First-principles data

optPBE-vdW run on CdCl₆RbSb (P312, No. 149) finished: average volume per atom = 32.5 Å^3/atom
HISS run on BiCuS₂ (Fdd2, No. 43), (100) surface plane, 9.5 Å thin film finished: computed band gap = 1.78 eV [observed: bulk BiCuS2 (Pnma): band gap 1.65 eV (approximate value)]
r2SCAN+D3(BJ)-ATM run on Ba₂BrCIN₂ (Cm, No. 8), neutral N-on-Br antisite (NBr), 28-atom supercell (remark: doubtful: it relaxed to a cell whose proportions differ from the given one's by over 8%) finished: net magnetic moment of the simulation cell (spin only) = 2 Bohr magnetons, maximum atom-resolved spin moment = 1.798 Bohr magnetons
MS0 run on CsCl-type InPd, Mo incorporated on the Pd sublattice (MoPd), 1 out of 16 (remark: doubtful: it includes the strain energy of another functional's geometry) finished: energy of substitution = 2.10 eV
r2SCAN+D3(BJ) run on chalcopyrite Sb₂SnZn, vanadium incorporated on the Sn sublattice, 1 out of 8 (remark: doubtful: the moment doesn't fit the electron count, so bands are partly filled on this k-mesh) finished: computed widest band gap in the vicinity of the Fermi level = 0.503 eV, computed energy gap between occupied and unoccupied states = 0.000 eV [observed: undoped Sb2SnZn (chalcopyrite, I-42d): band gap 0.4 eV]
r²SCAN run on delta-Al₃Ni₂ (P3̄m1, No. 164) finished: N(E) within ~0.4 eV of E_F = 0.261 states/eV per atom
r²SCAN run on MgS₈V₄ (F4̄3m, No. 216) finished: lattice parameter a = 9.869 Å
GGA-PBEsol run on As₄La₅S (I4/mmm, No. 139) finished: elastic tensor component C33 = 178.6 GPa, elastic tensor component C44 = 28.24 GPa, Poisson's ratio (Hill) = 0.259, v_L (polycrystal) = 4.632 km s⁻¹, aggregate shear-wave velocity V_S = 2.643 km s⁻¹, Debye temperature (elastic) = 288.9 K
HSE06 run on As₂AuCuK₄ (C2/m, No. 12) finished: E_f = -0.51 eV per atom
GGA-PBEsol run on Co₃FeNi₄ (R3m, No. 160) finished: magnetic moment = 1.22 μ_B/atom
LDA run on Bi₆CaLa (P4/mmm, No. 123) (remark: doubtful) finished: N(E) within ~0.4 eV of E_F = 0.583 states/eV per atom
GGA-PBEsol run on LaPdZn (Pnma, No. 62) finished: Debye temperature (elastic) = 182.4 K
GGA-PBEsol run on SrAlVO5 (C2/c), neutral V-on-Sr antisite, 32-atom cell, from the pure elements finished: defect formation enthalpy ΔH_f = 4.38 eV
r²SCAN run on HfZrPd2Ge2 (Pmn21) finished: E_f = -0.91 eV per atom
r²SCAN run on CoPt₃ (Pm3̄m, No. 221), Hf incorporated on the Co sublattice (HfCo), 1 out of 8 finished: N(E) within ~0.4 eV of E_F = 0.772 states/eV per atom, spin polarisation near the Fermi level = -12.31 %, net magnetic moment of the simulation cell (spin only) = 20.46 Bohr magnetons, maximum atom-resolved spin moment = 2.315 Bohr magnetons
r²SCAN run on In5N2P2Sb (I-4m2) finished: lattice parameter a = 3.957 Å, lattice parameter c = 29.09 Å
HSEsol run on BaLa2FeS5 (I4/mcm) finished: computed energy gap between occupied and unoccupied states = 1.328 eV, maximum atom-resolved spin moment = 3.407 Bohr magnetons
r²SCAN run on Cd₄S₃Te (Cm, No. 8), (010) surface plane, 8.5 Å thin film finished: ionization potential = 6.07 eV
rVV10 run on Mo₂S₅Se₃W₂ (Cm, No. 8), In incorporated on the Mo sublattice (InMo) (next to 3 S and 3 Se), 1 out of 4 (remark: doubtful) finished: net magnetic moment of the simulation cell (spin only) = 0.500 Bohr magnetons, maximum atom-resolved spin moment = 0.208 Bohr magnetons
r²SCAN run on Ag₂CdS₂Se₂Sn (P1, No. 1) finished: E_f = -0.40 eV per atom
PET-MAD-S 1.6 (machine-learned potential) run on MgO₃Zn₂ (Pmn2₁, No. 31), (100) surface plane, 9.7 Å thin film finished: surface formation energy = 1.28 J/m2
PBEsol0 run on BeSeTeZn (Pmm2, No. 25), neutral native Te interstitial (Teᵢ), 32-atom supercell finished: computed widest band gap in the vicinity of the Fermi level = 2.847 eV, computed energy gap between occupied and unoccupied states = 2.847 eV
r²SCAN run on Cu₃Sn (P6₃/mmc, No. 194), W incorporated on the Cu sublattice (WCu), 1 out of 18 finished: lattice parameter a = 5.557 Å, lattice parameter c = 4.283 Å, ⟨d⟩ from the doped site to its 12 NNs = 2.739 Å, relative change in mean atomic volume = 2.085 %
r²SCAN run on ζ′-Au₅Sn, Ta incorporated on the Au sublattice (TaAu) (next to 10 Au and 2 Sn), 1 out of 20 finished: energy of substitution = 0.54 eV